- tetragonal Rh₂LaSrN₂ (P4̄m2, No. 115), C atom occupying a N lattice site, 1 in 8: MACE-MPA-0 (machine-learned potential) ΔE_sub 0.89 eV
- rhombohedral Sn₆Cu₅Au (R3̄, No. 148), In atom occupying a Sn lattice site, 1 in 12: N12 (remark: doubtful: it includes the strain energy of another functional's geometry) ΔE_sub 0.19 eV
- monoclinic Mo₃WP₆As₂ (Cm, No. 8), Se atom occupying a P lattice site (site 2 of 6), 1 in 18: PBEsol ΔE_sub 1.16 eV
- monoclinic Ir₃Y₂Si₅ (C2/c, No. 15), In atom occupying a Si lattice site (site 3 of 3), 1 in 20: PBEsol ΔE_sub 1.83 eV
- rock-salt GaN (Fm-3m), Ir substituting for Ga, 1 in 27: PBEsol ΔE_sub 2.31 eV
- MgCd2Sn3O6 (P1), Ga substituting for Cd (site 1 of 2), 1 in 4: rVV10 (remark: doubtful: it relaxed to a cell whose proportions differ from the given one's by over 8%) ΔE_sub 0.13 eV
- rhombohedral Zn₆MgSe₅Te₂ (R3m, No. 160), Fe atom occupying a Zn lattice site (site 2 of 6), 1 in 18: r²SCAN+rVV10 (remark: doubtful: it includes the strain energy of another functional's geometry) ΔE_sub 1.30 eV
- Sc3Zn2Ga (P-3m1), Zr substituting for Sc (8-fold site), 1 in 18: r²SCAN+D3(BJ) ΔE_sub 0.27 eV